{"compound": "Ca₃Ag₂Al₇ intermetallic", "space_group": "R3̄m", "method": "r2SCAN", "bulk resistivity at room temperature [uOhm cm]": 17.0}